DFT results

amorphous In-Ga-Zn-O (In:Ga:Zn = 3:1:2), hydroxyl's O at interstitial H (charge -1; with two electrons trapped on metals) | r2SCAN ΔSCF (remark: a learned potential made the glass; most sites may ionize in a larger cell; some sites aren't minima in HSE06; some sites include a lasting rearrangement of the glass; most sites are probably less stable than at charge +1) | 1σ scatter in ΔE<sub>B</sub>(O 1s) over 28 sites: 0.45 eV